DFT results

| Crystal | Space group | System | Theory | Remark | Result | experimental value |
|---|---|---|---|---|---|---|
| CuTl2As | R3m, No. 160 | - | r2SCAN meta-GGA | - | ΔH_f -0.05 eV per atom | - |
| Bi7VSb24S48 | Cm, No. 8 | - | r²SCAN+rVV10 | - | density 5.00 g/cc; ΔE vs. competing phases 38 meV atom⁻¹; cohesive energy per atom 3.31 eV per atom | - |
| Li3ReN3 | P21/c, No. 14 | - | r2SCAN meta-GGA | - | density 5.10 g/cc; ΔE vs. competing phases 98 meV atom⁻¹; cohesive energy per atom 4.47 eV per atom | - |
| NaCuTe | P4/nmm | - | HSE06 hybrid DFT | - | computed min. direct gap 1.68 eV; computed SOC-corrected band gap 1.46 eV | - |
| MnFe6Co5 | Cmmm, No. 65 | dilute solid solution of nickel | r2SCAN meta-GGA | - | E_sol(Ni) -0.74 eV; Ni dissolution enthalpy under solute-saturated conditions -0.29 eV; relaxation volume of the Ni solute -2.0 Å³ | - |
| In5Bi3 | I4/mcm, No. 140 | (101) face | r²SCAN+rVV10 | perhaps lowered by a distortion | surface energy 0.47 J/m^2 | - |
| CaO3 | Aea2 | - | G0W0 from r²SCAN | - | computed G0W0 band gap 6.03 eV | - |
| MnFe3Al4 | I4/mmm | - | r2SCAN meta-GGA | - | ΔH_f -0.21 eV per atom | - |
| K2HfF6 | Fm-3m, No. 225 | - | HSE06 hybrid DFT | - | computed min. direct gap 9.32 eV | - |
| Ca8Mn15CoSb16 | Cm, No. 8 | - | r²SCANh | - | computed bandgap 0.65 eV | - |
| Mg8Hg7SnO16 | C2/m | - | a fit to the RPA's screening (on r²SCAN's bands) | - | inverse range of the dielectric screening 1.24 Å⁻¹ | - |
| Ba2Pt4Ge5 | Cmcm, No. 63 | - | r2SCAN meta-GGA | - | net magnetization 0.00 μB per atom | - |
| CuInSnSe4 | I-4, No. 82 | - | HSE06 hybrid DFT | - | computed min. direct gap 1.43 eV; computed SOC-corrected band gap 1.33 eV; density 5.30 g/cc; ΔE vs. competing phases 5 meV atom⁻¹ | CuInSnSe4 (tetragonal): band gap 0.71 eV, density 5.7 g/cm³ (experimental) |
| perovskite SrSnO3 | Pnma, No. 62 | - | r2SCAN meta-GGA | - | density 6.37 g/cc; ΔE vs. competing phases -38 meV atom⁻¹; cohesive energy per atom 5.17 eV per atom | density 6.56 g/cm³ (orthorhombic, powder, X-ray density) |
| α-TiO | C2/m | - | r2SCAN meta-GGA | - | elongation of the equilibrium morphology 1.03; ECS flatness 1.01; Wulff area ratio A_{hkl}/A_total for the dominant form 26 %; area-averaged γ of the equilibrium crystal shape (ECS) 1.46 J/m^2; ΔE_f (5 nm particle) -2.613 eV per atom | - |
| La3AlBr3 | Pm-3m, No. 221 | - | r²SCAN+rVV10 | - | elongation of the equilibrium morphology 1; ECS flatness 1; area-averaged γ of the equilibrium crystal shape (ECS) 0.587 J/m^2; ΔE_f (5 nm particle) -1.326 eV per atom | - |
| Hf5Tl2C3 | R-3m | - | r2SCAN meta-GGA | - | density 13.30 g/cc; ΔE vs. competing phases -1 meV atom⁻¹; cohesive energy per atom 6.69 eV per atom; D(E_F) 0.24 per eV per atom | - |
| Er2Al | Pnma, No. 62 | (013) face | r2SCAN meta-GGA | - | surface energy 1.16 J/m^2 | - |
| La3Ir2Ga3 | Cmcm | - | r2SCAN meta-GGA | - | computed bandgap 0.00 eV | - |
| Zr3SiO8 | I-42m, No. 121 | ion: Cu, by: interstitial, directions: 1 | r²SCAN (on a learned potential's structures, which DFT didn't relax again where its forces were small, with any size correction from that potential's own relaxations) | - | migration energy E_m of Cu_i along the easiest route 0.945 eV | - |
| CaBi2Ta2O9 | Cmc21, No. 36 | - | G0W0 from r²SCAN (with r²SCAN's spin-orbit coupling added) | - | computed direct QP gap (G₀W₀+SOC) 4.63 eV; computed energy difference between the lowest direct and fundamental quasiparticle gaps (G₀W₀ including spin–orbit coupling) 0.03 eV | - |
| YNi2In | Pmma, No. 51 | neutral nickel-site vacancy (V_Ni), nickel chemical potential at its upper limit | r2SCAN meta-GGA | - | defect formation enthalpy ΔH_f 0.79 eV | - |
| Ag2ZnSiTeS3 | Cm, No. 8 | neutral zinc-site vacancy (V_Zn) | r²SCAN+rVV10 | - | ΔM_tot per vacancy 0.00 μ_B | - |
| GaS | R-3m | - | r²SCAN+rVV10 | no self-trapped carrier was found | hole self-trapping energy 0.00 eV | - |